First-principles data

Task: estimate the r²SCAN result for a (010) surface slab of NiSe$_{4}$V$_{2}$ (film thickness ~8 Å).
Answer: electronic density of states near the Fermi level (within about 0.2 eV) 0.753 states/eV per atom

Task: estimate the GGA-PBEsol result for the CrRu$_{2}$(100) surface [Pnma] (10.3 Å thick layer).
Answer: calculated bandgap 0.00 eV

Q: What does GGA-PBEsol give for the (010) surface of LuBiO4 [P2/c] (10.8 Å film) (remark: doubtful: the cells may differ in a second way, such as a distortion that only some of them made, so their differences needn't come from the stated change)?
A: The E$_{vac}$ − E$_{VBM}$ is 7.19 eV.

Task: estimate the MACE-MPA-0 (machine-learned potential) result for Al$_{2}$Cu$_{4}$Zr$_{3}$ [C2/m].
Answer: E$_{form}$ -0.31 eV atom⁻¹

Q: What does N12 give for the (110) surface of TiTaW2 [F-43m] (4.5 Å film)?
A: The work function Φ is 4.20 eV.

Q: What does GGA-PBEsol give for Cu$_{3}$Ge$_{2}$La [P6$_{3}$/mmc]?
A: The electronic density of states near the Fermi level (within about 0.4 eV) is 0.400 states/eV per atom.

Task: estimate the HSE result for N$_\text{P}$ in Na$_{2}$PSe$_{3}$ [Cmce] (1 of 4 replaced).
Answer: calculated widest band gap in the vicinity of the Fermi level 1.982 eV and calculated energy gap between occupied and unoccupied states 1.982 eV

Q: What does r2SCAN+rVV10 give for Mn$_\text{Ti}$ (site 2 of 2) in Co$_{2}$GaIr$_{2}$Ti$_{2}$Zn [P$\bar{4}$m2] (1 of 8 replaced)?
A: The electronic density of states near the Fermi level (within about 0.4 eV) is 0.355 states/eV per atom, the degree of spin polarisation around E$_{F}$ is 38.34 %, the net magnetic moment of the simulation cell (spin only) is 7.93 μB and the maximum spin magnetic moment on a single atom is 3.373 μB.